First-principles data

DFT (r2SCAN) predicts that Ag3NaO2 in Ibam has an rms displacement of Na along the a axis at 298 K of 0.131 Å, a b-axis RMS displacement of Na at 298 K of 0.119 Å, an rms thermal displacement of Na atoms parallel to c at 298 K of 0.107 Å, an rms displacement of Ag along the a axis at 298 K of 0.135 Å, a b-axis RMS displacement of Ag at 298 K of 0.139 Å and an rms thermal displacement of Ag atoms parallel to c at 298 K of 0.122 Å. DFT (r2SCAN) gives AuCs2H5 in I4mm an rms thermal displacement of Cs atoms parallel to c at 298 K of 0.188 Å, an rms displacement of Cs perpendicular to c at 298 K of 0.188 Å, an rms thermal displacement of Au atoms parallel to c at 298 K of 0.164 Å, an rms displacement of Au perpendicular to c at 298 K of 0.169 Å, an rms thermal displacement of H atoms parallel to c at 298 K of 0.247 Å and an rms displacement of H perpendicular to c at 298 K of 0.229 Å. DFT (r2SCAN) gives BaAsF5 in P-1 an rms displacement of Ba along the a axis at 298 K of 0.105 Å, a b-axis RMS displacement of Ba at 298 K of 0.118 Å, an rms thermal displacement of Ba atoms parallel to c at 298 K of 0.119 Å, an rms displacement of As along the a axis at 298 K of 0.109 Å, a b-axis RMS displacement of As at 298 K of 0.121 Å and an rms thermal displacement of As atoms parallel to c at 298 K of 0.117 Å. r2SCAN+rVV10 predicts that Ca2BaSbP in P4mm has an rms thermal displacement of P atoms parallel to c at 298 K of 0.130 Å and an rms displacement of P perpendicular to c at 298 K of 0.105 Å.